First-principles data

[Ir(OH)6]2- (solvent: water), doublet state, octahedral geometry; B3LYP-D4/C-PCM with 12 explicit outer waters; mean bond length from Ir to hydroxide: 2.019 Å; mean number of hydrogen bonds donated to the outer waters: 4.3; mean number of hydrogen bonds accepted from the outer waters: 9.7
substitutional Cl on the Al sublattice at the Σ5 (310)/[001] STGB in θ-CuAl2, area per solute atom of 0.91 nm²; r2SCAN (remark: not checked against measurements); segregation energy from a substitutional site in bulk CuAl2 (negative if bound) (most stable site): -1.30 eV
adsorbed PH3 on a bare β-Mo2N (001) surface, non-dissociative adsorption, θ = 0.69 nm⁻²; RPBE (remark: the surface is metastable, as it has a lower form; at best metastable, as a reacted form is lower in r2SCAN+rVV10); shortest bond from adsorbate P to surface Mo: 2.52 Å
amorphous Al2O3 with 7.2 OH/nm², isopropoxodimethylaluminium adsorbed on a full inhibitor layer of aniline (bound by aniline + OH* → C6H6N* + H2O; 4.5 per nm²), less one molecule per cell,, A = 1.11 nm² per cell; optB88-vdW//r2SCAN+rVV10 (remark: not checked against measurements; one patch of a glass that a learned potential made; the slab has a lower form); molecular adsorption energy (negative if bound): -1.13 eV
one Mg atom on a perfect GaS monolayer without a substrate, adsorbed state, relaxed; r2SCAN+rVV10; Bader charge of Mg: 0.10 e; Hirshfeld moment of Mg: 0.00 μB; net spin moment: 0 μB; shortest Mg-S distance: 3.89 Å
gas-phase ion-pair formation e⁻ + InMe2(nPr) → InMe2⁻ + nPr⁺ (rearranged) + e⁻; B2GP-PLYP-D3(BJ)//ωB97X-D3(BJ) (remark: not checked against measurements); thermochemical threshold energy at 0 K: 8.44 eV
ScRuGe (P-62m), at the r2SCAN equilibrium geometry; LAK; ballistic conductance per area (across the (0001) plane): 0.476 ×10¹⁵ S/m²; ballistic conductance per area (across the (10-10) plane): 0.0578 ×10¹⁵ S/m²; ballistic conductance per area (across the (11-20) plane): 0.0583 ×10¹⁵ S/m²; ballistic conductance per area (across the (10-11) plane): 0.413 ×10¹⁵ S/m²
gas-phase reaction MoOBr4 + H2 → Mo(O)HBr3 + HBr; transition-state theory on CCSD(T)//PBE0-D3(BJ) (remark: not checked against measurements); log10 of the rate per molecule in s⁻¹ under 100 Pa of the co-reactant (200 °C): -8.3; log10 of the rate per molecule in s⁻¹ under 100 Pa of the co-reactant (300 °C): -6.2; log10 of the rate per molecule in s⁻¹ under 100 Pa of the co-reactant (400 °C): -4.7